When Li6 O4 Zn1 in P4$_{2}$/nmc, tetragonal is calculated with DFT (PBEsol), the theoretical energy band gap is 3.49 eV.

When Ag1 Cu3 Pt1 in R3m, rhombohedral is calculated with MACE-MPA-0 (machine-learned potential), the B$_{0}$ is 140 GPa.

When AlN in F-43m (on the lattice of GaN) is calculated with DFT (PBEsol), the electron band mass is 0.38 m_0.

We ran PET-OMAD-S+D3(BJ) (machine-learned potential) on Ag1 Cl4 In1 in C2/m, monoclinic (biaxial ε$_{∥}$ = +0.75%, (100) plane) (remark: without LO-TO splitting) and found that its highest Γ-point phonon frequency is 293 1/cm.

When ordered Cd$_{0.75}$Zn$_{0.25}$S in P3m1, trigonal is calculated with DFT-LDA, the atomic volume is 22.4 A^3/atom.

We ran DFT-LDA on ordered Ba$_{0.5}$Ca$_{0.5}$PbO$_{3}$ in P4/mmm, tetragonal (in the BaCaSn$_{2}$O$_{6}$ lattice) and found that its average distance from each atom to its closest neighbor is 2.165 Å and its average nearest-neighbor distance at the 6-coordinate Pb site is 2.013 Å.

We ran DFT (PBEsol) on ordered SnS$_{0.5}$Te$_{0.5}$ in Cm, monoclinic and found that its crystallographic density D$_{x}$ is 6.077 g cm⁻³, its average distance from each atom to its closest neighbor is 2.938 Å, its a is 7.386 Å, its lattice parameter b is 4.264 Å, its length of lattice vector c is 7.316 Å and its β (conventional cell) is 109.7 °.

We ran MACE-MPA-0 (machine-learned potential) on yttrium oxyselenide in I4/mmm, tetragonal and found that its ΔE$_{f}$ is -3.14 eV per atom.